Calculated properties

Cu2SnS3 (Cmc21), electrons by r²SCAN + SOC (remark: The undoped crystal's own electrons and holes change the coefficient by 10 μV/K or more up to 10¹⁸ per cm³ at 300 K, up to 10¹⁹ at 600 K and up to 10²⁰ at 900 K, and the second set's often at heavier doping and lower temperature too. Those values hang on the gap, and on giving electrons and holes the same relaxation time. r2SCAN usually makes a gap too narrow. HSE06 gives these bands a gap of 0.70 eV) => Seebeck coefficient at 600 K (doping 1e+18 per cm³) -72 μV/K, Seebeck coefficient at 600 K (doping 1e+19 per cm³) -91 μV/K, Seebeck coefficient at 600 K (doping 1e+20 per cm³) -86 μV/K